Calculated properties

Compound & Space group & System & Theory & Remark & Result \\
\hline
LiNbO3-type ZnGeO3 & R3c & +1% uniaxial strain along [11-20] & rigid-ion Morse (force field) & - & strain-induced change in total energy 0.990 meV per atom; axial stress under uniaxial loading (tensile positive) 3.313 GPa \\
ordered In$_{0.5}$Ga$_{0.5}$Se$_{0.5}$Te$_{0.5}$ & P3m1 & (0001) plane strained biaxially by -1% & r2SCAN+D4+SOC & - & strain-induced change in total energy 1.638 meV per atom; direction-averaged in-plane stress σ$_{ip}$ (positive for tension) -0.885 GPa \\
ordered Mg$_{0.2}$Zn$_{0.8}$Se$_{0.6}$Te$_{0.4}$ & R3m & +2% (0001) biaxial strain, out-of-plane dimension fixed & r2SCAN+rVV10 & - & strain-induced change in total energy 7.939 meV per atom; direction-averaged in-plane stress σ$_{ip}$ (positive for tension) 2.376 GPa \\
ordered Si$_{0.5}$Ge$_{0.125}$Sn$_{0.375}$ & Cm & uniaxial strain ∥ [100]: -1% & SevenNet-l3i5 (machine-learned potential) & - & strain-induced change in total energy 0.591 meV per atom; axial stress under uniaxial loading (tensile positive) -0.717 GPa \\
AgF$_6$Fr$_2$Ga & Fm$\bar{3}$m & +1.5% (111) biaxial strain, out-of-plane dimension fixed & r2SCAN+D3(BJ)-ATM & - & strain-induced change in total energy 2.714 meV per atom; direction-averaged in-plane stress σ$_{ip}$ (positive for tension) 1.601 GPa \\
AlInS$_4$Zn & I$\bar{4}$ & (100) plane strained biaxially by -1.5% & PET-OMat-S (machine-learned potential) & - & strain-induced change in total energy 2.072 meV per atom; direction-averaged in-plane stress σ$_{ip}$ (positive for tension) -0.957 GPa \\
BeTe & F$\bar{4}$3m & uniaxial strain ∥ [001]: -0.75% & r²SCAN & - & strain-induced change in total energy 0.321 meV per atom; axial stress under uniaxial loading (tensile positive) -0.592 GPa \\
F$_4$MgRbTl & I4mm & (001) plane strained biaxially by +1.2% & r²SCAN & - & strain-induced change in total energy 1.444 meV per atom; direction-averaged in-plane stress σ$_{ip}$ (positive for tension) 1.159 GPa \\
MgCd3Hg2Te6 & P3m1 & +2.4% uniaxial strain along [1-100] & r²SCAN & - & strain-induced change in total energy 2.406 meV per atom; axial stress under uniaxial loading (tensile positive) 0.930 GPa \\
Mg$_2$N$_3$P & Cmc2$_1$ & (100) plane strained biaxially by -2% & r²SCAN & - & strain-induced change in total energy 8.437 meV per atom; direction-averaged in-plane stress σ$_{ip}$ (positive for tension) -6.047 GPa \\
zinc-blende AlP & - & under uniaxial strain of +2% in the [110] direction, other dimensions fixed & PET-OMAD-S (machine-learned potential) & - & strain-induced change in total energy 3.630 meV per atom; axial stress under uniaxial loading (tensile positive) 2.831 GPa \\
SbNbO4 & Cmc21 & +1.6% biaxial strain in the (001) plane, other dimensions held & PBEsol & - & strain-induced change in total energy 5.482 meV per atom; direction-averaged in-plane stress σ$_{ip}$ (positive for tension) 3.845 GPa \\
S$_2$Sb$_2$Se & R$\bar{3}$m & (0001) plane strained biaxially by -1.5% & LDA & doubtful: it relaxed to a cell whose proportions differ from the given one's by over 8% & strain-induced change in total energy 3.561 meV per atom; direction-averaged in-plane stress σ$_{ip}$ (positive for tension) -1.623 GPa \\
BiLiS$_2$ & R$\bar{3}$m & (0001) plane strained biaxially by -1.5% & r2SCAN+D4 & - & strain-induced change in total energy 3.553 meV per atom; direction-averaged in-plane stress σ$_{ip}$ (positive for tension) -1.819 GPa \\
α-PbO2-type O$_2$Ti & - & uniaxial strain ∥ [010]: -1.2% & GFN1-xTB (tight binding) & - & strain-induced change in total energy 0.760 meV per atom; axial stress under uniaxial loading (tensile positive) -2.204 GPa \\
ordered Cd$_{0.6}$Hg$_{0.4}$S & R3m & uniaxial strain ∥ [0001]: -3% & r²SCAN & - & strain-induced change in total energy 4.541 meV per atom; axial stress under uniaxial loading (tensile positive) -1.839 GPa \\